Task: estimate the HSE06 on r2SCAN geometries result for an O atom (bonded to 1 In, 1 Ga and 1 Zn; to 2 In, 1 Ga and 1 Zn without the defect; 2.34 Å from the defect) at an O vacancy (charge +2; the missing O was bonded to 1 In, 1 Ga and 2 Zn; nearest metals Zn at 2.2 Å, Zn at 2.4 Å, In at 2.4 Å, Ga at 3.0 Å and In at 3.6 Å) in InGaZnO4 in the amorphous state (remark: such values missed their lab check; a learned potential made the glass; includes a lasting rearrangement of the glass).
Answer: ¹⁷O QCC (C_Q) 6.23 MHz